DFT results

r2SCAN run on V6MoRh in Cmmm finished: permittivity at 633 nm (ε1) = -4.2, permittivity at 633 nm (ε2) = 28
HSE06 run on LiZn5F12 in Cmmm finished: calculated band gap = 0.0 eV
r2SCAN+U run on CaNi2O4 in I41/amd finished: formation energy = -1.6 eV per atom
r2SCAN run on Bi2 C1 Ca2 Sc2 in I4/mmm, #139 finished: volume = 24 Å³ per atom
r2SCAN+U run on Ba1 Cr1 O8 P2 in C2/m, #12 finished: elastic constant (C46) = 1.7 GPa
r2SCAN+rVV10 run on Bi1 Ca1 N1 Sr2 in P4/mmm, #123 finished: energy above hull = 16 meV/atom, cohesive energy = 3.83 eV/atom, density = 5.50 g/cm³, formation energy with spin-orbit coupling = -1.126 eV/atom
r2SCAN run on Ba1 In1 Pt2 Sn1 in P21/m, #11 finished: permittivity at 633 nm (ε1) = -7.6, permittivity at 633 nm (ε2) = 17
r2SCAN+rVV10 run on Co2 Mn1 Se6 in C2/m, #12 finished: nearest neighbours (Co–Se) = 2.35 Å, nearest neighbours (Mn–Se) = 2.44 Å